InGa3P4 [R3m], +3% biaxial strain in the (0001) plane by DFT-HSE06 -> calculated smallest direct gap 1.546 eV
Sr2LaNbO6 [Pmm2], +1.5% biaxial strain in the (001) plane by TPSS -> calculated smallest direct gap 2.704 eV
LiS [P-62m] by DFT-r2SCAN -> calculated smallest direct gap 1.771 eV
BaPbZrHfO6 [Pmm2] by DFT (LDA) -> calculated smallest direct gap 3.737 eV
Sn2Ge3SiN8 [C2], +3.6% biaxial strain in the (001) plane, other dimensions held by PBE+D3 -> calculated smallest direct gap 0.645 eV
TiSi2O6 [C222], +3% biaxial strain in the (001) plane by DFT-HSE06 -> calculated smallest direct gap 5.742 eV
Li2ClBr [R-3m], +0.75% shear strain between [1-100] and [0001] by DFT-PBE -> calculated smallest direct gap 5.015 eV
β-Ge3N4 [P63/m], -0.8% uniaxial strain along [0001] by DFT-PBE -> calculated smallest direct gap 1.840 eV